Computed values

At the r²SCAN+rVV10 level, Na2 S4 Se1 (#14) shows a density of 2.52 g/cm³, an energy above competing phases of 39 meV/atom and a cohesive energy of 3.04 eV/atom.

According to r²SCAN, CuAuTlP2 (Cmcm) has a density of 8.71 g/cm³, an energy above competing phases of 63 meV/atom, a cohesive energy of 3.33 eV/atom and a states at Fermi level of 0.34 per eV per atom.

At the GGA-PBEsol level, Cs1 Pa1 S4 Sc2 (#166) shows a density of 5.68 g/cm³, an energy above competing phases of 21 meV/atom and a states at Fermi level of 0.45 per eV per atom.

According to r²SCAN, P4 Si2 W1 (#160) has a density of 4.52 g/cm³, an energy above competing phases of -20 meV/atom and a cohesive energy of 4.72 eV/atom.

At the r²SCAN level, ZnSc4In2SnS12 (P21) shows a density of 3.25 g/cm³, an energy above competing phases of 59 meV/atom and a cohesive energy of 4.46 eV/atom.

At the r²SCAN level, LuCuMg3S5 (Cmcm) shows a density of 4.35 g/cm³, an energy above competing phases of 64 meV/atom and a cohesive energy of 4.38 eV/atom.

According to r²SCAN, Al1 In1 O4 Zn1 (#63) has a density of 5.59 g/cm³, an energy above competing phases of 92 meV/atom and a cohesive energy of 4.94 eV/atom.

According to r²SCAN, Mo1 O6 Y2 (#15) has a density of 5.35 g/cm³, an energy above competing phases of -42 meV/atom and a cohesive energy of 6.64 eV/atom.

At the r²SCAN+rVV10 level, Cd4(SH)S3Cl (P21/m) shows a density of 4.30 g/cm³, an energy above competing phases of 31 meV/atom and a cohesive energy of 2.90 eV/atom.

At the r²SCAN level, K3 O20 Rb2 Re5 (#82) shows a density of 4.82 g/cm³ and a cohesive energy of 5.34 eV/atom.

According to r²SCAN+rVV10, CuPt-ordered In<sub>0.5</sub>Ga<sub>0.5</sub>As (#160) has a density of 5.48 g/cm³, an energy above competing phases of 34 meV/atom and a cohesive energy of 3.31 eV/atom.

According to r²SCAN+D4, H1 N2 O2 P1 Ra2 (#19) has a density of 7.37 g/cm³ and an energy above competing phases of 20 meV/atom.

According to r²SCAN+rVV10, Pa1 Te2 (#164) has a density of 7.19 g/cm³.

At the r²SCAN level, Sn1 W2 (#129) shows a density of 14.00 g/cm³, a cohesive energy of 6.08 eV/atom and a states at Fermi level of 0.53 per eV per atom.

At the r²SCAN level, Al2 Ir2 Pt1 Sb1 Ta3 (#115) shows a density of 12.79 g/cm³ and a cohesive energy of 6.64 eV/atom.

According to r²SCAN, HfZrO4 (P21) has a density of 7.94 g/cm³, an energy above competing phases of 1 meV/atom and a cohesive energy of 7.68 eV/atom.

According to r²SCAN, H1 Li1 Nb2 O4 (#11) has a density of 5.65 g/cm³ and a cohesive energy of 5.85 eV/atom.

At the r²SCAN level, La2 O3 S1 Sr1 (#160) shows a density of 5.50 g/cm³, an energy above competing phases of 43 meV/atom and a cohesive energy of 6.31 eV/atom.

At the r²SCAN level, Ba4 Si1 Te2 (#122) shows a density of 4.94 g/cm³, an energy above competing phases of 21 meV/atom and a cohesive energy of 3.86 eV/atom.

According to r²SCAN+rVV10, Zn(NH2)F (P212121) has a density of 3.58 g/cm³, an energy above competing phases of -25 meV/atom and a cohesive energy of 3.49 eV/atom.

According to r²SCAN, La1 O24 Sb2 W4 Y5 (#3) has a density of 6.92 g/cm³ and a cohesive energy of 6.51 eV/atom.

At the r²SCAN level, Li5 N3 Zn2 (#160) shows a density of 3.47 g/cm³, an energy above competing phases of 17 meV/atom and a cohesive energy of 2.96 eV/atom.

At the r²SCAN level, Mg2 N2 Rh1 (#139) shows a density of 5.20 g/cm³, an energy above competing phases of 138 meV/atom, a cohesive energy of 4.17 eV/atom and a states at Fermi level of 0.14 per eV per atom.

According to r²SCAN, La2O2Te (I4/mmm) has a density of 6.47 g/cm³, an energy above competing phases of -219 meV/atom and a cohesive energy of 6.46 eV/atom.